PET-OMAD-S (machine-learned potential) run on Pb3 Se1 Te4 Zn2 [R3m, No. 160], on the lattice of Hg3Zn2SeTe4 finished: wavenumber of the lowest-lying optical phonon at the Brillouin zone centre (negative if imaginary) = -29.32 cm^-1
optB88-vdW run on P1 Pt5 Ti1 [P4/mmm, No. 123] finished: electronic density of states near the Fermi level (within about 0.2 eV) = 0.631 states/eV per atom
PBEsol run on Ba1 Cu1 Sn3 [I4mm, No. 107], +0.5% biaxial strain in the (100) plane finished: wavenumber of the lowest-lying optical phonon at the Brillouin zone centre (negative if imaginary) = 65.56 cm^-1
SG4 run on In2 Ni1 [I4/mcm, No. 140] finished: V/N = 18.0 Å3/atom
GW (G₀W₀@HSE06) run on CdHfO3 [R3c] finished: computed energy band gap = 4.46 eV
HSE06 run on Ag1 Na2 Nb1 O4 [I-42m, No. 121] finished: wavenumber of the lowest-lying optical phonon at the Brillouin zone centre (negative if imaginary) = 50.55 cm^-1
PBEsol run on ordered Na0.75Li1.25Te [P-43m, No. 215] finished: static dielectric constant κ = 9.2
PBEsol run on ordered Mg0.5Zn0.5Se [Pmn2_1, No. 31] (remark: doubtful) finished: harmonic average of the effective mass of holes over crystal directions = 0.393 m_e
vdW-DF-C09 run on Cl1 Sc1 Se1 [F-43m, No. 216] finished: V/N = 22.0 Å3/atom
HSE06 run on Mo1 Pd2 [R-3m, No. 166] finished: electronic density of states near the Fermi level (within about 0.2 eV) = 0.771 states/eV per atom, average Fermi velocity = 5.564 10⁵ m/s
PBEsol run on Ba1 Mg6 N6 Sr2 [P-31m, No. 162] finished: average high-frequency dielectric constant = 6.444, orientation-averaged phonon thermal conductivity at 300 K = 5.685 W m-1 K-1, κ_ph(300 K) perpendicular to the c axis = 6.273 W m-1 K-1, lattice thermal conductivity parallel to c (300 K) = 4.508 W m-1 K-1, mean phonon thermal conductivity κ_ph at 300 K, excluding phonon-isotope scattering = 5.743 W m-1 K-1, long-wavelength index of refraction (isotropic average) = 2.539
vdW-DF-cx run on ordered Hf1.5Zr0.5CN [P-6m2, No. 187] finished: V/N = 12.0 Å3/atom